Computed values

Crystal & Space group & Functional & Maximum ρλ over the transport axes [×10⁻¹⁶ Ω m²] \\
\hline
Mg3Cu2Zn9 & Immm & r²SCAN & 13.9 \\
La4Ag3In & R-3m & r²SCAN & 19.8 \\